First-principles data

the wet-etch step in which H3PO4 in water breaks the Si-O bond of the SiO2 cluster model Si(OH)3-OSiH3 (1 further explicit water, etchant at 1 mol/L, associative path) was studied in LC-ωPBE-D3(BJ)/SMD//B3LYP-D4 (remark: this method missed its lab check), where its Gibbs energy barrier at 25 °C (largest rise from the reactants or any minimum reached first) equals 72.9 kJ/mol and its log10 of the Eyring rate per bond in s⁻¹ (25 °C, 1 mol/L of etchant) equals 0.0.
the Si–Ge bond oxidation reaction between Si(OH)3-GeH3 (cluster representation of SiGe) and the aqueous H2O2/HCl system (3 further explicit waters, etchant at 1 mol/L, its parts already together, multistep oxidation) was studied in ωB97M-V/C-PCM//B3LYP-D4 (remark: this method missed its lab check; ωB97M-V's barriers for Ge and SiGe are far above those from measured etch rates), where its Gibbs energy barrier at 25 °C (largest rise from the reactants or any minimum reached first) equals 87.4 kJ/mol and its log10 of the Eyring rate per bond in s⁻¹ (25 °C, 1 mol/L of preassociated etchant) equals -2.5.
Si-N bond breaking by H2O (H3PO4-assisted, aqueous, Si3N4 cluster model Si(NH2)(OH)2-NHSiH3) (3 further explicit waters, etchant at 1 mol/L, associative path) was studied in r2SCAN-D4/SMD//B3LYP-D4 (remark: this method missed its lab check; another of the molecules may react from a side branch more easily; ωB97M-V's Si-N barriers are far below those from measured etch rates), where its Gibbs energy barrier at 25 °C (largest rise from the reactants or any minimum reached first) equals 32.5 kJ/mol and its log10 of the Eyring rate per bond in s⁻¹ (25 °C, 1 mol/L of etchant) equals 7.1.
Within ωB97M-V/C-PCM//B3LYP-D4, the aqueous cleavage of the Zr-O bond of Zr(OH)2F-OZr(OH)3 (a cluster model of ZrO2) by OH⁻ (3 further explicit waters, etchant at 1 mol/L, hydrolysis) (remark: this method missed its lab check; the metal has fewer neighbors than in many solids, so may react far more easily than its film; the metal may hold too few waters; ωB97M-V's barriers on metals are below measured ones; forms with a further bridge, which can be much lower, were left out) is found to have a Gibbs energy barrier at 25 °C (largest rise from the reactants or any minimum reached first) of 58.8 kJ/mol and a log10 of the Eyring rate per bond in s⁻¹ (25 °C, 1 mol/L of etchant) of 2.5.
Ge-Si bond oxidation in an aqueous medium with ClO⁻ as the oxidant (SiGe represented by a GeH(SiH3)(OH)-SiH3 cluster) (3 further explicit waters, etchant at 1 mol/L, multistep oxidation) was studied in ωB97M-V/C-PCM//B3LYP-D4 (remark: this method missed its lab check; only the oxidant's O transfer was searched, and its Cl transfer may be much faster; ωB97M-V's barriers for Ge and SiGe are far above those from measured etch rates), where its Gibbs energy barrier at 25 °C (largest rise from the reactants or any minimum reached first) equals 36.9 kJ/mol and its log10 of the Eyring rate per bond in s⁻¹ (25 °C, 1 mol/L of etchant) equals 6.3.
Within PBE0-D3(BJ)/SMD//B3LYP-D4, the attack of HF2⁻, accompanied by NH4⁺, that cleaves the Si–Ge bond of SiH3-GeH3 (a molecular model of SiGe) in water (3 further explicit waters, etchant at 1 mol/L, its parts already together, associative path) (remark: this method missed its lab check; rough, as its top isn't a saddle; ωB97M-V's barriers for Ge and SiGe are far above those from measured etch rates) is found to have a Gibbs energy barrier at 25 °C (largest rise from the reactants or any minimum reached first) of 88.6 kJ/mol and a log10 of the Eyring rate per bond in s⁻¹ (25 °C, 1 mol/L of preassociated etchant) of -2.7.
the aqueous cleavage of the Si-H bond of Si-H at a corner of a ten-atom cage cut from silicon and capped with H, as on a (111) face (a cluster model of silicon) by water (helped by NH3) (3 further explicit waters, etchant at 1 mol/L, associative path) was studied in PBE0-D3(BJ)/SMD//B3LYP-D4 (remark: this method missed its lab check), where its Gibbs energy barrier at 25 °C (largest rise from the reactants or any minimum reached first) equals 106.4 kJ/mol and its log10 of the Eyring rate per bond in s⁻¹ (25 °C, 1 mol/L of etchant) equals -5.8.
aqueous-phase Si–Br bond breaking induced by the OH⁻ ion in Si(SiH3)3–Br (model cluster for halogen-etched silicon) (1 further explicit water, etchant at 1 mol/L, direct path with no adduct) was studied in ωB97M-V/C-PCM//B3LYP-D4 (remark: this method missed its lab check; rough, as its top isn't a saddle; with so few waters the barrier may be far off), where its Gibbs energy barrier at 25 °C (largest rise from the reactants or any minimum reached first) equals 30.6 kJ/mol and its log10 of the Eyring rate per bond in s⁻¹ (25 °C, 1 mol/L of etchant) equals 7.4.
the oxidative attack of Br2 on the Ga–P bond of the Ga(OH)2(H2O)–PH2 cluster model of GaP in water (3 further explicit waters, etchant at 1 mol/L, multistep oxidation) was studied in PBE0-D3(BJ)/SMD//B3LYP-D4 (remark: this method missed its lab check; rough, as its top isn't a saddle; the metal has fewer neighbors than in many solids, so may react far more easily than its film; the metal may hold too few waters; ωB97M-V's barriers on metals are below measured ones), where its Gibbs energy barrier at 25 °C (largest rise from the reactants or any minimum reached first) equals 7.6 kJ/mol and its log10 of the Eyring rate per bond in s⁻¹ (25 °C, 1 mol/L of etchant) equals 11.5.
NH2O⁻ attack in aqueous solution that breaks the Si–Si bond of SiHF-Si on a (100)-type edge of a ten-atom silicon cage passivated with hydrogen (3 further explicit waters, etchant at 1 mol/L, associative path) was studied in LC-ωPBE-D3(BJ)/SMD//B3LYP-D4 (remark: this method missed its lab check; another path, with a much lower barrier, may be taken instead), where its Gibbs energy barrier at 25 °C (largest rise from the reactants or any minimum reached first) equals 57.8 kJ/mol and its log10 of the Eyring rate per bond in s⁻¹ (25 °C, 1 mol/L of etchant) equals 2.7.
Within ωB97M-V/C-PCM//B3LYP-D4, the reaction of HF(aq) with the low-k SiOCH model cluster Si(OH)3-CH3 that cleaves the Si–C bond (4 further explicit waters, etchant at 1 mol/L, an alternative to the lowest path found, associative path) (remark: this method missed its lab check) is found to have a Gibbs energy barrier at 25 °C (largest rise from the reactants or any minimum reached first) of 171.9 kJ/mol.
Within ωB97M-V/SMD//B3LYP-D4, the aqueous oxidation of the Si-Sb bond of SiH2(OH)-SbH2 (a cluster model of antimony-doped silicon) by peracetic acid (3 further explicit waters, etchant at 1 mol/L, an alternative to the lowest path found, multistep oxidation) (remark: this method missed its lab check) is found to have a Gibbs energy barrier at 25 °C (largest rise from the reactants or any minimum reached first) of 91.1 kJ/mol.